Mg4ZnS4Te (Imm2) by hybrid DFT (HSE06) => formation energy from the elements -1.30 eV/atom
trigonal ReTi2 (P-3m1) by rev-vdW-DF2 => formation energy from the elements -0.30 eV/atom
LaHS2 (P21/m) by hybrid DFT (HSE06) => formation energy from the elements -1.60 eV/atom
tetragonal MoBaN2 (P4/nmm) by PET-MAD-S 1.6 (machine-learned potential) => formation energy from the elements -0.76 eV/atom
monoclinic BiMgS2I (C2/m) by DFT (r2SCAN) => formation energy from the elements -0.99 eV/atom
Sr2MnHgO2Se2 (Cm) by WC (remark: doubtful: it includes the strain energy of another functional's geometry) => formation energy from the elements -1.69 eV/atom
Ag2Al2SeS3 (C2) by DFT-PBEsol => formation energy from the elements -0.72 eV/atom
rhombohedral ZrSnI6 (R-3) by DFT (LDA) (remark: doubtful: it includes the strain energy of another functional's geometry) => formation energy from the elements -1.10 eV/atom